Calculated properties

At the PBEsol on HSE06 geometries level, the S–Ta complex (S_O–Ta_Hf) in monoclinic HfO2 (space group P21/c, No. 14) (charge 0, spin 1/2, on the O site with 3 Hf at a mean 2.08 Å, about C1 symmetry) shows a net spin magnetization summed over all Hf sites of 0.15 electrons, a net spin magnetization summed over all O sites of 0.27 electrons, a net spin magnetization summed over all S sites of 0.04 electrons and a net spin magnetization summed over all Ta sites of 0.54 electrons.
At the DD-PBE0 on HSE06 geometries level, the N–Si complex (N_O–Si_Hf) in zircon-type HfSiO4 (charge -2, spin 1/2, about C1 symmetry) shows a net spin magnetization summed over all Hf sites of 0.01 electrons, a net spin magnetization summed over all N sites of 0.06 electrons, a net spin magnetization summed over all O sites of 0.28 electrons and a net spin magnetization summed over all Si sites of 0.64 electrons.
According to PBEsol on HSE06 geometries, the W–O complex (W_Hf–O_i) in ordered Hf0.5Zr0.5O2 (space group Pc, No. 7) (polar orthorhombic phase, Hf and Zr in alternate (001) planes, charge +1, spin 1/2, about C1 symmetry) (remark: this charge is never the stable one) has a net spin magnetization summed over all Hf sites of 0.00 electrons, a net spin magnetization summed over all O sites of 1.01 electrons, a net spin magnetization summed over all W sites of -0.02 electrons and a net spin magnetization summed over all Zr sites of 0.01 electrons.
According to HSE06, the Hf–O complex (Hf_Si–O_i) in beta-Si3N4 (charge -1, spin 1/2, about C1 symmetry) (remark: this charge is never the stable one) has a net spin magnetization summed over all Hf sites of -0.01 electrons, a net spin magnetization summed over all N sites of 0.53 electrons, a net spin magnetization summed over all O sites of 0.49 electrons and a net spin magnetization summed over all Si sites of 0.00 electrons.